DFT results

Crystal & System & Theory & Remark & Result \\
\hline
a free-standing (100) film of 6 cation layers cut from antipolar orthorhombic (Pbca) ZrO2 & indexed on a 10.1 × 5.3 × 5.1 Å cell, with 1 NH3 taken up on each face per 27 Å² cell & one-shot HSE06 on r²SCAN+rVV10 orbitals and geometries & this method missed its lab check; sensitive to the arrangement of H; the k-mesh can miss a band edge & ionisation potential from the bulk valence band maximum averaged over the two faces 6.53 eV \\
free-standing (100) slab of nonpolar orthorhombic (Pbcn) HfO$_2$ with 4 cation layers & indexed on a 4.9 × 5.7 × 5.2 Å cell, bare & r²SCAN+rVV10 & not checked against measurements; the k-mesh can miss a band edge & IP (average of both sides) 7.70 eV; average electron affinity (EA) of the top and bottom surfaces 3.24 eV; calculated energy band gap (counting any surface states) 4.46 eV \\
a free-standing (100) film of 6 cation layers cut from polar orthorhombic (Pca21) Hf0.5Zr0.5O2 & polar axis c, Hf and Zr in alternate planes, with 1 HCl taken up on each face per 26 Å² cell & r²SCAN+rVV10 & not checked against measurements; sensitive to the arrangement of H; the k-mesh can miss a band edge & ionization energy at the positive polar face 7.55 eV; ionization energy (IE) at the face with negative polarization charge 7.77 eV; electron affinity χ of the positively poled surface 3.78 eV; E$_{ea}$ (negatively polarised face) 4.00 eV; calculated energy band gap (counting any surface states) 3.77 eV \\